Simulation summary

PBE0-D3(BJ)//ωB97X-D3(BJ) gives the gas-phase dissociative electron attachment e⁻ + SnCl2(NMe2) → SnCl2⁻ + NMe2 (remark: not checked against measurements) a 0 K thermochemical threshold energy of -0.56 eV.

r2SCAN-D4//ωB97X-D3(BJ) predicts that Cl atom elimination from GaFCl2 upon gas-phase electron capture to leave the GaFCl⁻ anion (remark: not checked against measurements) has a 0 K thermochemical threshold energy of 1.20 eV.

r2SCAN-D4//ωB97X-D3(BJ) predicts that the gas-phase dissociative ionization e⁻ + Ru(CO)3(NH3) → Ru(CO)2(NH3) + CO⁺ + 2 e⁻ (remark: not checked against measurements) has a 0 K thermochemical threshold energy of 15.78 eV.

ωB97M-V//ωB97X-D3(BJ) gives the gas-phase ion-pair formation e⁻ + PhCN → Ph⁺ + CN⁻ + e⁻ (parent molecule: benzonitrile) (remark: not checked against measurements) a 0 K thermochemical threshold energy of 9.92 eV.

PBE0-D3(BJ)//ωB97X-D3(BJ) predicts that the gas-phase dissociative electron attachment e⁻ + BMe3(AsH3) → BMe2(AsH3)⁻ (rearranged) + CH3 (remark: not checked against measurements) has a 0 K thermochemical threshold energy of 0.47 eV.

PBE0-D3(BJ)//ωB97X-D3(BJ) predicts that ZrCl4⁻ formation through loss of neutral AsH3 in DEA to gaseous ZrCl4(AsH3) (remark: not checked against measurements) has a 0 K thermochemical threshold energy of -1.25 eV.

B2GP-PLYP-D3(BJ)//ωB97X-D3(BJ) gives the gas-phase dissociative electron attachment e⁻ + iPrOH → (CH3)2COH⁻ + H (parent molecule: isopropanol) (remark: not checked against measurements) a 0 K thermochemical threshold energy of 3.98 eV.

ωB97M-V//ωB97X-D3(BJ) predicts that the gas-phase EI fragmentation pathway CrO2Br + e⁻ → CrOBr + O⁺ + 2e⁻ (remark: not checked against measurements) has a 0 K thermochemical threshold energy of 17.96 eV.

r2SCAN-D4//ωB97X-D3(BJ) gives the gas-phase dissociative electron attachment e⁻ + SnMe3(NHMe) → SnMe2(NHMe) + CH3⁻ (remark: not checked against measurements) a 0 K thermochemical threshold energy of 2.62 eV.

ωB97M-V//ωB97X-D3(BJ) gives the gas-phase dissociative ionization e⁻ + BMeI → BMe⁺ + I + 2 e⁻ (remark: not checked against measurements) a 0 K thermochemical threshold energy of 11.06 eV.

PBE0-D3(BJ)//ωB97X-D3(BJ) predicts that the gas-phase dissociative ionization e⁻ + ZnCl(OMe) → Zn(OMe)⁺ + Cl + 2 e⁻ (remark: not checked against measurements) has a 0 K thermochemical threshold energy of 12.81 eV.

ωB97M-V//ωB97X-D3(BJ) gives the gas-phase dissociative electron attachment e⁻ + AlMe(Me-amd) → AlMe + Me-amd⁻ (Me-amd: N,N'-dimethylacetamidinato) (remark: not checked against measurements) a 0 K thermochemical threshold energy of 1.51 eV.